Crystal  Symmetry  Theory  Mean Bader effective charge QB of Y [e]  Mean Bader effective charge QB of In [e]  Mean Bader effective charge QB of O [e]
Y3In5O12  Ia-3d  DFT (r2SCAN)  2.30  1.86  -1.35